{"compound": "amorphous InGaZnO4 (cooled at 270 K/ps)", "system": "Ga atom (neighbours O at 1.78, 1.86 and 1.90 Å; H at 1.60 Å; nearest metal Zn at 3.02 Å; 1.6 Å from the defect) at an O vacancy holding one H (charge +1; as H on metal; the missing O was bonded to 2 In and 2 Ga; nearest metals Ga at 1.9 Å, In at 2.2 Å, Ga at 2.6 Å, In at 2.8 Å and In at 3.5 Å)", "method": "r2SCAN", "remark": "such values missed their lab check; a learned potential made the glass", "C_Q (e²qQ/h) of ⁷¹Ga [MHz]": -25.2, "EFG tensor asymmetry": 0.53}